First-principles data

Fe2Co3Ag3 (P4mm, No. 99), +2.4% uniaxial deformation along [100] / PBE / magnetic moment: 1.33 μB per atom